Calculated properties

According to PBE0-D3(BJ)//ωB97X-D3(BJ), the gas-phase dissociative ionization e⁻ + PtCl2(PMe3) → PtCl(PMe3) + Cl⁺ + 2 e⁻ (remark: not checked against measurements; includes a large, rough spin-orbit shift) has a thermochemical threshold energy at 0 K of 16.44 eV.